[DFT (PBEsol)] ScTi2PtN (I4/mcm): lowest optical phonon at the zone centre (negative if imaginary) = 70.04 cm⁻¹, resistivity from phonons at 300 K (in the basal plane) = 48.85 μΩ cm, resistivity from phonons at 300 K (along c) = 24.65 μΩ cm, electron-phonon coupling constant λ = 0.206, electrons' mean free path at 300 K = 7.155 nm
[DFT (PBEsol)] CaIr2O6 (P-31m, trigonal): calculated band gap = 0.00 eV
[HSE06 hybrid DFT] chalcopyrite CdGeP2 (remark: without LO-TO splitting): top optical phonon = 393 cm⁻¹
[GAM] InGa2Al3P6 (P3m1, trigonal): hole mass (harmonic mean over directions) = 0.444 m_e
[HSE06 hybrid DFT] ZnAl2Se4 (I-42m, tetragonal), biaxially strained by -1% in the (110) plane: lattice constant a = 5.436 Å, lattice constant c = 11.27 Å, density = 4.340 g/cm³, mean distance to the nearest neighbour = 2.411 Å, shortest distance from Zn to its first shell of neighbours = 2.459 Å, longest distance from Zn to its first shell of neighbours = 2.462 Å [experiment: unstrained ZnAl2Se4 (chalcopyrite type, I-4): density = 4.37 g/cm³]
[HSE12] ScGa2Al2N5 (R3m, rhombohedral): lowest optical phonon at the zone centre (negative if imaginary) = 67.69 cm⁻¹
[DFT (PBEsol)] AlInGa2P3As (Cm, monoclinic): lowest optical phonon at the zone centre (negative if imaginary) = 80.09 cm⁻¹
[r2SCAN meta-GGA] BaSrC4 (P-1, triclinic): highest zone-centre vibration of the computed cell = 1913 cm⁻¹, energy of mixing from BaC2 and SrC2 in the C2/c structure = 1.075 meV/atom